Relaxed structures from a DFT study of the etch step (*Ge)(*GeH)2Ge(NH2) + HCl(g) → (*Ge)(*GeH)GeCl(NH2) + *GeH2 (HCl breaking the Ge-Ge chain bond) on Ge(110), with one H on each top Ge atom

They can include metastable forms, forms that only their symmetry keeps from distorting, and reference structures, such as a clean host or a free molecule. Many lattices were held, and may come from another functional. Learned potentials proposed many of the starting structures, and made any amorphous part.

A slab (1 Cl, 60 Ge, 26 H and 1 N atoms), relaxed in r2SCAN+rVV10 with the first 24 atoms held:
88
Lattice="11.9997 0 0 0 11.3135 0 0 0 27.5" pbc="T T F"
H 2 0.518 6
H 6 0.518 6
H 10 0.518 6
H 0 3.724 6
H 4 3.724 6
H 8 3.724 6
H 2 6.175 6
H 6 6.175 6
H 10 6.175 6
H 0 9.381 6
H 4 9.381 6
H 8 9.381 6
Ge 2 1.414 7.253
Ge 6 1.414 7.253
Ge 10 1.414 7.253
Ge 0 2.828 7.253
Ge 4 2.828 7.253
Ge 8 2.828 7.253
Ge 2 7.071 7.253
Ge 6 7.071 7.253
Ge 10 7.071 7.253
Ge 0 8.485 7.253
Ge 4 8.485 7.253
Ge 8 8.485 7.253
Ge 2.002 -0.001 9.238
Ge 9.999 0 9.239
Ge -0.001 4.244 9.237
Ge 4.002 4.245 9.234
Ge 7.999 4.243 9.236
Ge 2 5.656 9.237
Ge 6.001 5.659 9.239
Ge 9.998 5.657 9.238
Ge 0 9.902 9.235
Ge 4.002 9.901 9.236
Ge 8.002 9.898 9.24
Ge 6.002 11.312 9.237
Ge 2.001 1.408 11.236
Ge 6 1.41 11.234
Ge 9.998 1.407 11.238
Ge 0 2.822 11.229
Ge 4.001 2.829 11.227
Ge 8 2.828 11.231
Ge 1.998 7.072 11.231
Ge 6.003 7.072 11.235
Ge 10.001 7.069 11.235
Ge 0 8.489 11.231
Ge 4.001 8.487 11.233
Ge 8.003 8.49 11.243
Ge 0 4.231 13.228
Ge 8.001 4.238 13.228
Ge 4 4.254 13.215
Ge 1.993 5.655 13.223
Ge 6.005 5.661 13.233
Ge 10.004 5.651 13.229
Ge 0.001 9.894 13.236
Ge 4.001 9.896 13.236
Ge 2.001 11.312 13.239
Ge 6.004 11.311 13.234
Ge 10 11.31 13.241
Ge 8.003 9.89 13.253
Ge 2.001 1.432 15.216
Ge 6.029 1.419 15.219
Ge 10.002 1.425 15.219
Ge 0 2.812 15.213
Ge 4.008 2.81 15.177
Ge 8.015 2.824 15.212
Ge 1.992 7.07 15.207
Ge 6.009 7.08 15.221
Ge 10.001 7.067 15.212
Ge 3.996 8.449 15.205
Ge 8.012 8.464 15.236
Ge 11.996 8.46 15.212
H 3.964 3.749 16.423
H 2.015 0.533 16.478
H 10.005 0.527 16.48
H 0.006 3.719 16.469
H 8.024 3.734 16.456
H 1.995 6.16 16.46
H 5.991 6.161 16.47
H 10.016 6.154 16.463
H 3.965 9.35 16.471
H 0.003 9.361 16.472
H 8.025 9.358 16.494
N 6.171 0.264 16.67
H 5.392 10.927 16.723
H 6.209 0.772 17.55
H 5.03 3.483 17.819
Cl 5.785 3.184 18.824

A slab (1 Cl, 60 Ge, 26 H and 1 N atoms), relaxed in r2SCAN+rVV10 with the first 24 atoms held:
88
Lattice="11.9997 0 0 0 11.3135 0 0 0 27.5" pbc="T T F"
H 2 0.518 6
H 6 0.518 6
H 10 0.518 6
H 0 3.724 6
H 4 3.724 6
H 8 3.724 6
H 2 6.175 6
H 6 6.175 6
H 10 6.175 6
H 0 9.381 6
H 4 9.381 6
H 8 9.381 6
Ge 2 1.414 7.253
Ge 6 1.414 7.253
Ge 10 1.414 7.253
Ge 0 2.828 7.253
Ge 4 2.828 7.253
Ge 8 2.828 7.253
Ge 2 7.071 7.253
Ge 6 7.071 7.253
Ge 10 7.071 7.253
Ge 0 8.485 7.253
Ge 4 8.485 7.253
Ge 8 8.485 7.253
Ge 9.986 0.006 9.237
Ge 0.002 4.242 9.229
Ge 4.011 4.238 9.232
Ge 2.005 5.659 9.235
Ge 6.007 5.66 9.237
Ge 9.996 5.651 9.231
Ge 4.013 9.909 9.232
Ge 11.98 9.915 9.221
Ge 2 11.295 9.222
Ge 6.002 0.016 9.277
Ge 7.996 4.229 9.25
Ge 7.995 9.9 9.253
Ge 2.007 1.38 11.214
Ge 0.012 2.793 11.197
Ge 3.991 2.811 11.218
Ge 8.001 2.798 11.249
Ge 6.019 7.086 11.223
Ge 9.992 7.069 11.218
Ge 1.984 7.158 11.167
Ge 4.023 8.513 11.233
Ge 11.973 8.524 11.217
Ge 6.002 1.39 11.342
Ge 10.001 1.383 11.257
Ge 8.013 8.509 11.273
Ge 0.028 4.253 13.132
Ge 3.884 4.361 13.082
Ge 1.932 5.773 13.131
Ge 7.96 4.21 13.235
Ge 5.959 5.633 13.176
Ge 10 5.585 13.156
Ge 0.009 9.9 13.246
Ge 2.022 11.308 13.234
Ge 10.013 0.002 13.293
Ge 4.01 9.877 13.277
Ge 8.04 9.838 13.358
Ge 6.027 11.263 13.392
H 5.247 2.595 15.025
Ge 0.09 2.901 15.131
Ge 3.804 3.115 15.118
Ge 10.078 6.927 15.149
Ge 2.042 1.472 15.169
Ge 10.126 1.513 15.215
Ge 5.98 6.976 15.186
Ge 1.991 7.075 15.191
Ge 8.056 8.231 15.233
Ge 4.016 8.419 15.231
Ge 11.985 8.438 15.198
Ge 8.103 2.881 15.288
Ge 6.532 1.028 15.604
H 3.73 4.025 16.348
H 0.114 3.821 16.377
H 5.93 6.037 16.418
H 10.141 6.013 16.397
H 1.962 6.102 16.394
N 7.694 11.147 16.424
H 2.042 0.643 16.469
H 10.288 0.686 16.511
H 8.122 3.82 16.509
H 4.037 9.316 16.492
H 11.915 9.319 16.469
H 8.15 8.799 16.659
H 7.153 10.427 16.893
H 8.223 0.302 17.156
Cl 4.998 1.024 17.239

A slab (1 Cl, 60 Ge, 26 H and 1 N atoms), relaxed in r2SCAN+rVV10 with the first 24 atoms held:
88
Lattice="11.9997 0 0 0 11.3135 0 0 0 27.5" pbc="T T F"
H 2 0.518 6
H 6 0.518 6
H 10 0.518 6
H 0 3.724 6
H 4 3.724 6
H 8 3.724 6
H 2 6.175 6
H 6 6.175 6
H 10 6.175 6
H 0 9.381 6
H 4 9.381 6
H 8 9.381 6
Ge 2 1.414 7.253
Ge 6 1.414 7.253
Ge 10 1.414 7.253
Ge 0 2.828 7.253
Ge 4 2.828 7.253
Ge 8 2.828 7.253
Ge 2 7.071 7.253
Ge 6 7.071 7.253
Ge 10 7.071 7.253
Ge 0 8.485 7.253
Ge 4 8.485 7.253
Ge 8 8.485 7.253
Ge 1.999 0 9.238
Ge 9.999 0 9.238
Ge 3.999 4.246 9.234
Ge 7.997 4.243 9.235
Ge 11.996 4.244 9.237
Ge 1.997 5.657 9.239
Ge 5.999 5.659 9.239
Ge 9.997 5.657 9.238
Ge -0.001 9.901 9.236
Ge 3.999 9.901 9.236
Ge 8.001 9.9 9.239
Ge 6 11.311 9.237
Ge 2 1.41 11.235
Ge 5.999 1.408 11.234
Ge 9.997 1.405 11.239
Ge 4 2.827 11.225
Ge 7.997 2.825 11.229
Ge 11.996 2.823 11.23
Ge 1.997 7.072 11.233
Ge 6.003 7.074 11.235
Ge 10 7.067 11.235
Ge 4 8.487 11.232
Ge 8.004 8.491 11.24
Ge 11.998 8.489 11.232
Ge 0 4.228 13.231
Ge 7.999 4.236 13.224
Ge 4 4.252 13.211
Ge 10.002 5.647 13.227
Ge 1.992 5.652 13.224
Ge 6.004 5.66 13.232
Ge 0.001 9.894 13.237
Ge 4.003 9.896 13.236
Ge 2.002 11.311 13.236
Ge 6.009 11.309 13.235
Ge 10.001 11.312 13.243
Ge 8.005 9.888 13.253
Ge 2.007 1.427 15.214
Ge 6.035 1.418 15.219
Ge 10.006 1.424 15.224
Ge 0.005 2.811 15.219
Ge 4.012 2.806 15.171
Ge 8.02 2.825 15.212
Ge 1.994 7.067 15.208
Ge 6.009 7.079 15.22
Ge 10.002 7.061 15.21
Ge 3.996 8.449 15.204
Ge 8.015 8.461 15.236
Ge 11.997 8.456 15.21
H 3.961 3.746 16.414
H 2.025 0.524 16.474
H 10.004 0.519 16.48
H 0.014 3.721 16.472
H 8.025 3.742 16.45
H 10.02 6.15 16.463
H 1.999 6.16 16.465
H 5.991 6.16 16.469
H 3.965 9.348 16.472
H 0 9.356 16.471
H 8.03 9.354 16.495
N 6.177 0.273 16.677
H 5.387 10.95 16.748
H 6.236 0.789 17.551
H 5.064 3.473 17.802
Cl 5.829 3.214 18.811

A slab (1 Cl, 60 Ge, 26 H and 1 N atoms), relaxed in r2SCAN+rVV10 with the first 24 atoms held:
88
Lattice="11.9997 0 0 0 11.3135 0 0 0 27.5" pbc="T T F"
H 2 0.518 6
H 6 0.518 6
H 10 0.518 6
H 0 3.724 6
H 4 3.724 6
H 8 3.724 6
H 2 6.175 6
H 6 6.175 6
H 10 6.175 6
H 0 9.381 6
H 4 9.381 6
H 8 9.381 6
Ge 2 1.414 7.253
Ge 6 1.414 7.253
Ge 10 1.414 7.253
Ge 0 2.828 7.253
Ge 4 2.828 7.253
Ge 8 2.828 7.253
Ge 2 7.071 7.253
Ge 6 7.071 7.253
Ge 10 7.071 7.253
Ge 0 8.485 7.253
Ge 4 8.485 7.253
Ge 8 8.485 7.253
Ge 2.001 -0.001 9.235
Ge 6 0.001 9.239
Ge 10 0 9.238
Ge 3.998 4.243 9.24
Ge 7.997 4.243 9.235
Ge 11.998 4.243 9.237
Ge 1.998 5.657 9.239
Ge 5.998 5.657 9.238
Ge 9.997 5.656 9.236
Ge 0.001 9.902 9.235
Ge 4.001 9.901 9.236
Ge 8 9.902 9.236
Ge 2.001 1.412 11.228
Ge 6.003 1.41 11.24
Ge 9.997 1.41 11.235
Ge 4.002 2.828 11.238
Ge 7.999 2.831 11.23
Ge 11.998 2.826 11.231
Ge 2.002 7.068 11.236
Ge 5.999 7.068 11.236
Ge 10 7.073 11.228
Ge 0.001 8.487 11.23
Ge 4.001 8.487 11.233
Ge 7.999 8.489 11.234
Ge 9.997 0.005 13.24
Ge 4.001 4.232 13.244
Ge 8.003 4.242 13.228
Ge 11.998 4.242 13.225
Ge 2.001 5.652 13.235
Ge 6.001 5.654 13.234
Ge 10.001 5.658 13.22
Ge 4.008 9.893 13.238
Ge 7.999 9.898 13.238
Ge 11.994 9.895 13.232
Ge 2 11.299 13.214
Ge 6 0.008 13.25
Ge 1.983 1.441 15.167
Ge 9.983 1.431 15.219
Ge 3.999 2.807 15.233
Ge 7.992 2.828 15.21
Ge 11.979 2.821 15.207
Ge 1.995 7.077 15.215
Ge 5.995 7.078 15.217
Ge 10.006 7.07 15.207
Ge -0.001 8.466 15.209
Ge 3.992 8.465 15.218
Ge 8.006 8.451 15.207
Ge 6.004 1.421 15.254
H 1.925 0.493 16.41
H 9.995 0.525 16.474
H 0.01 3.72 16.468
H 3.956 3.713 16.481
H 8.013 3.732 16.459
H 1.99 6.173 16.473
H 5.996 6.172 16.473
H 10.01 6.161 16.461
H 8.032 9.346 16.475
H 3.984 9.371 16.477
H 11.997 9.368 16.47
H 6.431 10.797 16.685
N 6.12 0.439 16.822
H 5.264 0.42 17.37
H 2.625 0.319 17.926
Cl 3.327 0.187 19.005

A slab (1 Cl, 60 Ge, 26 H and 1 N atoms), relaxed in r2SCAN+rVV10 with the first 24 atoms held:
88
Lattice="11.9997 0 0 0 11.3135 0 0 0 27.5" pbc="T T F"
H 2 0.518 6
H 6 0.518 6
H 10 0.518 6
H 0 3.724 6
H 4 3.724 6
H 8 3.724 6
H 2 6.175 6
H 6 6.175 6
H 10 6.175 6
H 0 9.381 6
H 4 9.381 6
H 8 9.381 6
Ge 2 1.414 7.253
Ge 6 1.414 7.253
Ge 10 1.414 7.253
Ge 0 2.828 7.253
Ge 4 2.828 7.253
Ge 8 2.828 7.253
Ge 2 7.071 7.253
Ge 6 7.071 7.253
Ge 10 7.071 7.253
Ge 0 8.485 7.253
Ge 4 8.485 7.253
Ge 8 8.485 7.253
Ge 2 -0.001 9.235
Ge 6 -0.001 9.236
Ge 9.998 0 9.238
Ge 3.999 4.246 9.237
Ge 7.997 4.244 9.236
Ge 11.997 4.244 9.235
Ge 1.998 5.658 9.238
Ge 5.999 5.659 9.239
Ge 9.997 5.657 9.237
Ge -0.001 9.901 9.236
Ge 4 9.902 9.235
Ge 8 9.899 9.239
Ge 2.001 1.413 11.229
Ge 5.998 1.41 11.233
Ge 9.998 1.407 11.238
Ge 4.001 2.832 11.234
Ge 7.998 2.828 11.232
Ge 11.998 2.826 11.228
Ge 1.998 7.07 11.234
Ge 5.999 7.07 11.236
Ge 9.997 7.069 11.231
Ge 3.999 8.487 11.231
Ge 7.999 8.489 11.238
Ge 11.997 8.487 11.231
Ge 3.999 4.239 13.238
Ge 7.998 4.243 13.228
Ge 11.997 4.239 13.223
Ge 1.998 5.653 13.228
Ge 5.997 5.661 13.238
Ge 10 5.655 13.224
Ge 3.999 9.895 13.235
Ge 8.002 9.889 13.249
Ge 11.996 9.892 13.236
Ge 1.997 11.308 13.222
Ge 6.004 11.308 13.23
Ge 9.997 11.312 13.241
Ge 6.028 1.412 15.214
Ge 9.996 1.425 15.221
Ge 1.996 1.452 15.178
Ge 4.017 2.81 15.219
Ge 8.008 2.824 15.208
Ge 11.986 2.823 15.209
Ge 1.994 7.07 15.212
Ge 6.009 7.086 15.221
Ge 10 7.067 15.208
Ge 3.994 8.455 15.208
Ge 8.014 8.467 15.232
Ge 11.997 8.459 15.212
H 1.959 0.509 16.426
H 10.006 0.526 16.48
H 0.003 3.731 16.463
H 3.984 3.711 16.472
H 8.008 3.727 16.459
H 1.998 6.164 16.468
H 5.993 6.174 16.473
H 10.016 6.152 16.459
H -0.001 9.361 16.472
H 3.966 9.362 16.47
H 8.032 9.362 16.489
N 6.219 0.26 16.662
H 5.47 10.888 16.708
H 6.204 0.758 17.549
H 2.884 0.496 17.881
Cl 3.519 0.39 19.002

A slab (1 Cl, 60 Ge, 26 H and 1 N atoms), relaxed in r2SCAN+rVV10 with the first 24 atoms held:
88
Lattice="11.9997 0 0 0 11.3135 0 0 0 27.5" pbc="T T F"
H 2 0.518 6
H 6 0.518 6
H 10 0.518 6
H 0 3.724 6
H 4 3.724 6
H 8 3.724 6
H 2 6.175 6
H 6 6.175 6
H 10 6.175 6
H 0 9.381 6
H 4 9.381 6
H 8 9.381 6
Ge 2 1.414 7.253
Ge 6 1.414 7.253
Ge 10 1.414 7.253
Ge 0 2.828 7.253
Ge 4 2.828 7.253
Ge 8 2.828 7.253
Ge 2 7.071 7.253
Ge 6 7.071 7.253
Ge 10 7.071 7.253
Ge 0 8.485 7.253
Ge 4 8.485 7.253
Ge 8 8.485 7.253
Ge 2.012 0.005 9.231
Ge 7.988 4.234 9.233
Ge 11.994 4.24 9.229
Ge 2.002 5.645 9.23
Ge 5.994 5.659 9.238
Ge 9.992 5.657 9.234
Ge 0.018 9.914 9.222
Ge 4.007 9.907 9.242
Ge 7.987 9.908 9.235
Ge 9.999 11.297 9.225
Ge 6.001 0.02 9.284
Ge 4.006 4.227 9.253
Ge 2 1.392 11.24
Ge 9.991 1.382 11.219
Ge 8.005 2.812 11.224
Ge 11.987 2.797 11.2
Ge 2.003 7.059 11.218
Ge 5.983 7.082 11.226
Ge 10.012 7.154 11.169
Ge 0.024 8.518 11.216
Ge 3.983 8.494 11.241
Ge 7.977 8.515 11.24
Ge 4.004 2.799 11.255
Ge 5.997 1.384 11.363
Ge 11.982 4.26 13.136
Ge 8.119 4.36 13.093
Ge 10.072 5.771 13.134
Ge 2.013 5.589 13.171
Ge 6.042 5.629 13.184
Ge 11.981 9.894 13.244
Ge 9.97 11.308 13.239
Ge 1.972 0.002 13.262
Ge 4.046 4.196 13.253
Ge 3.953 9.839 13.297
Ge 7.98 9.874 13.29
Ge 5.956 11.258 13.426
H 6.757 2.485 14.937
Ge 11.908 2.904 15.128
Ge 8.159 3.079 15.109
Ge 1.866 1.514 15.183
Ge 9.961 1.476 15.172
Ge 1.939 6.947 15.159
Ge 6.026 6.988 15.187
Ge 10.021 7.064 15.199
Ge 3.96 8.26 15.189
Ge 0.019 8.441 15.204
Ge 8.001 8.413 15.243
Ge 3.907 2.848 15.304
Ge 5.404 0.947 15.705
H 11.923 3.808 16.383
H 8.144 3.958 16.364
H 1.893 6.038 16.411
H 6.028 6.059 16.426
H 10.053 6.084 16.396
H 1.699 0.644 16.452
H 9.986 0.645 16.47
H 3.842 3.779 16.53
H 0.085 9.325 16.474
H 7.984 9.299 16.51
H 3.475 10.932 16.513
H 3.887 8.939 16.568
N 4.329 0.017 16.878
Cl 7.058 0.914 17.177
H 4.841 10.619 17.386

A slab (1 Cl, 60 Ge, 26 H and 1 N atoms), relaxed in r2SCAN+rVV10 with the first 24 atoms held:
88
Lattice="11.9997 0 0 0 11.3135 0 0 0 27.5" pbc="T T F"
H 2 0.518 6
H 6 0.518 6
H 10 0.518 6
H 0 3.724 6
H 4 3.724 6
H 8 3.724 6
H 2 6.175 6
H 6 6.175 6
H 10 6.175 6
H 0 9.381 6
H 4 9.381 6
H 8 9.381 6
Ge 2 1.414 7.253
Ge 6 1.414 7.253
Ge 10 1.414 7.253
Ge 0 2.828 7.253
Ge 4 2.828 7.253
Ge 8 2.828 7.253
Ge 2 7.071 7.253
Ge 6 7.071 7.253
Ge 10 7.071 7.253
Ge 0 8.485 7.253
Ge 4 8.485 7.253
Ge 8 8.485 7.253
Ge 2.015 0.005 9.235
Ge 7.989 4.236 9.233
Ge 11.998 4.239 9.23
Ge 2.004 5.65 9.231
Ge 5.994 5.66 9.238
Ge 9.994 5.657 9.235
Ge 0.021 9.915 9.221
Ge 7.987 9.907 9.233
Ge 10 11.293 9.221
Ge 6 0.015 9.278
Ge 4.005 4.229 9.251
Ge 4.007 9.901 9.252
Ge 9.992 1.376 11.215
Ge 3.999 2.797 11.249
Ge 8.01 2.81 11.219
Ge 11.987 2.788 11.197
Ge 2.009 7.068 11.217
Ge 5.983 7.085 11.224
Ge 10.019 7.157 11.167
Ge 0.029 8.524 11.217
Ge 7.98 8.512 11.235
Ge 2 1.382 11.256
Ge 5.998 1.389 11.346
Ge 3.989 8.506 11.27
Ge 11.975 4.249 13.132
Ge 8.122 4.361 13.084
Ge 10.073 5.772 13.131
Ge 4.04 4.206 13.236
Ge 2.001 5.582 13.155
Ge 6.044 5.626 13.174
Ge 11.991 9.895 13.249
Ge 9.977 11.305 13.237
Ge 7.99 9.87 13.285
Ge 1.986 11.311 13.291
Ge 3.959 9.833 13.355
Ge 5.971 11.256 13.395
H 6.76 2.567 14.995
Ge 11.913 2.898 15.13
Ge 8.192 3.109 15.117
Ge 1.924 6.924 15.148
Ge 1.873 1.506 15.214
Ge 9.96 1.473 15.17
Ge 6.018 6.968 15.185
Ge 10.011 7.067 15.195
Ge 3.945 8.229 15.231
Ge 0.016 8.433 15.203
Ge 7.984 8.407 15.237
Ge 3.898 2.869 15.288
Ge 5.461 1.012 15.611
H 11.896 3.818 16.376
H 8.231 4.009 16.356
H 1.862 6.007 16.395
H 6.061 6.028 16.415
H 10.042 6.089 16.393
H 9.964 0.641 16.468
H 1.704 0.675 16.506
H 3.883 3.807 16.51
H 0.087 9.311 16.476
H 7.962 9.3 16.501
N 4.296 11.151 16.458
H 3.852 8.804 16.653
H 4.839 10.443 16.943
H 3.776 0.33 17.181
Cl 7.009 1.005 17.232

A slab (1 Cl, 60 Ge, 26 H and 1 N atoms), relaxed in r2SCAN+rVV10 with the first 24 atoms held:
88
Lattice="11.9997 0 0 0 11.3135 0 0 0 27.5" pbc="T T F"
H 2 0.518 6
H 6 0.518 6
H 10 0.518 6
H 0 3.724 6
H 4 3.724 6
H 8 3.724 6
H 2 6.175 6
H 6 6.175 6
H 10 6.175 6
H 0 9.381 6
H 4 9.381 6
H 8 9.381 6
Ge 2 1.414 7.253
Ge 6 1.414 7.253
Ge 10 1.414 7.253
Ge 0 2.828 7.253
Ge 4 2.828 7.253
Ge 8 2.828 7.253
Ge 2 7.071 7.253
Ge 6 7.071 7.253
Ge 10 7.071 7.253
Ge 0 8.485 7.253
Ge 4 8.485 7.253
Ge 8 8.485 7.253
Ge 9.985 0.004 9.231
Ge 0.003 4.239 9.23
Ge 4.011 4.237 9.232
Ge 9.996 5.648 9.229
Ge 2.006 5.657 9.234
Ge 6.006 5.662 9.239
Ge 4.013 9.905 9.235
Ge 11.98 9.915 9.222
Ge 2.002 11.294 9.222
Ge 6 0.015 9.279
Ge 7.994 4.23 9.25
Ge 7.994 9.901 9.254
Ge 2.013 1.377 11.216
Ge 9.995 1.386 11.244
Ge 0.015 2.784 11.196
Ge 3.994 2.814 11.22
Ge 7.994 2.799 11.25
Ge 6.017 7.084 11.229
Ge 9.992 7.062 11.218
Ge 1.982 7.154 11.168
Ge 4.02 8.511 11.239
Ge 11.971 8.519 11.215
Ge 6 1.386 11.347
Ge 8.013 8.502 11.27
Ge 0.023 4.246 13.13
Ge 3.888 4.364 13.087
Ge 1.929 5.766 13.132
Ge 7.956 4.203 13.242
Ge 5.964 5.64 13.192
Ge 9.997 5.577 13.155
Ge 0.011 9.893 13.245
Ge 2.025 11.302 13.236
Ge 4.014 9.868 13.288
Ge 10.012 11.302 13.265
Ge 8.033 9.828 13.356
Ge 6.024 11.266 13.403
H 5.251 2.598 15.056
Ge 0.091 2.895 15.132
Ge 3.807 3.114 15.122
Ge 10.07 6.92 15.143
Ge 2.043 1.468 15.169
Ge 10.124 1.515 15.173
Ge 5.989 6.987 15.208
Ge 1.986 7.066 15.192
Ge 4.011 8.409 15.244
Ge 11.98 8.427 15.196
Ge 8.084 2.852 15.29
Ge 8.064 8.249 15.26
Ge 6.527 0.978 15.647
H 0.078 3.801 16.387
H 3.718 4.02 16.356
H 5.946 6.038 16.431
H 10.151 6.001 16.389
H 1.949 6.09 16.392
H 2.026 0.638 16.468
H 10.261 0.649 16.458
H 8.145 3.777 16.521
H 4.012 9.303 16.506
H 11.908 9.307 16.469
N 7.528 11.055 16.568
H 8.526 11.209 16.632
H 8.205 8.831 16.67
Cl 4.945 0.955 17.215
H 7.147 10.849 17.482

A slab (1 Cl, 60 Ge, 26 H and 1 N atoms), relaxed in r2SCAN+rVV10 with the first 24 atoms held:
88
Lattice="11.9997 0 0 0 11.3135 0 0 0 27.5" pbc="T T F"
H 2 0.518 6
H 6 0.518 6
H 10 0.518 6
H 0 3.724 6
H 4 3.724 6
H 8 3.724 6
H 2 6.175 6
H 6 6.175 6
H 10 6.175 6
H 0 9.381 6
H 4 9.381 6
H 8 9.381 6
Ge 2 1.414 7.253
Ge 6 1.414 7.253
Ge 10 1.414 7.253
Ge 0 2.828 7.253
Ge 4 2.828 7.253
Ge 8 2.828 7.253
Ge 2 7.071 7.253
Ge 6 7.071 7.253
Ge 10 7.071 7.253
Ge 0 8.485 7.253
Ge 4 8.485 7.253
Ge 8 8.485 7.253
Ge 2.01 0.002 9.229
Ge 4.003 4.234 9.249
Ge 7.987 4.235 9.238
Ge 11.992 4.239 9.229
Ge 1.997 5.649 9.232
Ge 5.995 5.66 9.236
Ge 9.991 5.658 9.236
Ge 0.014 9.91 9.226
Ge 4.005 9.903 9.243
Ge 7.987 9.906 9.235
Ge 9.997 11.298 9.228
Ge 5.999 0.013 9.274
Ge 2.003 1.395 11.233
Ge 9.989 1.382 11.226
Ge 4.004 2.805 11.248
Ge 8.001 2.805 11.228
Ge 11.986 2.796 11.201
Ge 2.002 7.063 11.223
Ge 5.989 7.081 11.226
Ge 10.011 7.143 11.18
Ge 0.018 8.522 11.226
Ge 3.986 8.49 11.244
Ge 7.982 8.513 11.241
Ge 5.992 1.383 11.338
Ge 8.085 4.322 13.122
Ge 11.979 4.259 13.135
Ge 10.048 5.744 13.14
Ge 4.044 4.2 13.249
Ge 2.008 5.589 13.172
Ge 6.035 5.631 13.186
Ge 11.98 9.922 13.242
Ge 1.983 0.009 13.253
Ge 9.957 0.014 13.259
Ge 3.958 9.839 13.298
Ge 7.985 9.869 13.294
Ge 5.967 11.257 13.389
Ge 11.919 2.902 15.124
Ge 1.887 1.522 15.172
Ge 9.947 1.497 15.203
Ge 1.941 6.955 15.154
Ge 6.029 6.986 15.193
Ge 10.038 7.071 15.188
Ge 3.964 8.263 15.196
Ge 8.009 8.402 15.245
Ge 0.027 8.458 15.187
Ge 3.941 2.85 15.301
Ge 8.262 3.242 15.26
Ge 5.426 0.921 15.655
H 6.811 2.974 15.659
H 8.781 4.275 16.27
H 1.71 0.648 16.439
H 11.949 3.814 16.375
H 1.887 6.055 16.413
H 6.032 6.051 16.427
H 10.108 6.141 16.419
H 10.033 0.656 16.492
H 3.887 3.769 16.535
H 0.084 9.326 16.469
H 8.002 9.271 16.521
H 3.44 11.011 16.511
H 3.879 8.936 16.578
N 4.345 0.015 16.831
Cl 7.128 0.697 17.054
H 4.828 10.573 17.299

A slab (1 Cl, 60 Ge, 26 H and 1 N atoms), relaxed in r2SCAN+rVV10 with the first 24 atoms held:
88
Lattice="11.9997 0 0 0 11.3135 0 0 0 27.5" pbc="T T F"
H 2 0.518 6
H 6 0.518 6
H 10 0.518 6
H 0 3.724 6
H 4 3.724 6
H 8 3.724 6
H 2 6.175 6
H 6 6.175 6
H 10 6.175 6
H 0 9.381 6
H 4 9.381 6
H 8 9.381 6
Ge 2 1.414 7.253
Ge 6 1.414 7.253
Ge 10 1.414 7.253
Ge 0 2.828 7.253
Ge 4 2.828 7.253
Ge 8 2.828 7.253
Ge 2 7.071 7.253
Ge 6 7.071 7.253
Ge 10 7.071 7.253
Ge 0 8.485 7.253
Ge 4 8.485 7.253
Ge 8 8.485 7.253
Ge 1.998 0 9.236
Ge 3.997 4.245 9.235
Ge 7.997 4.247 9.235
Ge 11.997 4.245 9.237
Ge 1.998 5.659 9.239
Ge 5.996 5.658 9.239
Ge 9.999 5.66 9.239
Ge 0.001 9.899 9.238
Ge 3.996 9.899 9.236
Ge 7.999 9.898 9.238
Ge 5.998 11.307 9.232
Ge 9.999 11.312 9.239
Ge 2.002 1.412 11.229
Ge 5.992 1.42 11.216
Ge 10.001 1.412 11.234
Ge 0.002 2.83 11.232
Ge 3.994 2.837 11.234
Ge 8 2.829 11.229
Ge 2.003 7.059 11.246
Ge 5.992 7.061 11.243
Ge 10.004 7.075 11.235
Ge 0.007 8.489 11.239
Ge 3.997 8.487 11.234
Ge 7.994 8.481 11.234
Ge 1.995 0.034 13.248
Ge 0.005 4.234 13.237
Ge 7.998 4.262 13.213
Ge 2.02 5.634 13.243
Ge 5.967 5.635 13.237
Ge 10.012 5.657 13.226
Ge 0.011 9.902 13.24
Ge 3.977 9.901 13.236
Ge 8.003 9.895 13.235
Ge 5.991 11.302 13.206
Ge 10.003 11.311 13.232
Ge 3.995 4.166 13.285
Ge 6.011 1.503 15.127
Ge 10.007 1.428 15.21
Ge 0.001 2.821 15.227
Ge 8.034 2.848 15.198
Ge 1.996 7.068 15.222
Ge 5.992 7.07 15.212
Ge 10.019 7.072 15.209
Ge 8.008 8.439 15.198
Ge 0.009 8.473 15.219
Ge 3.991 8.461 15.21
Ge 1.973 1.401 15.279
Ge 3.957 2.799 15.367
H 1.89 0.436 16.473
H 9.969 0.526 16.473
H 7.992 3.725 16.464
H 11.968 3.732 16.476
H 4.006 3.872 16.454
H 2.004 6.177 16.487
H 5.995 6.182 16.479
H 10.008 6.168 16.466
H 8.021 9.335 16.469
H 0.003 9.368 16.481
H 3.994 9.374 16.469
H 5.88 10.66 16.501
N 6.13 0.31 16.715
H 7.055 0.307 17.139
H 5.374 0.71 17.421
Cl 3.993 1.53 18.214
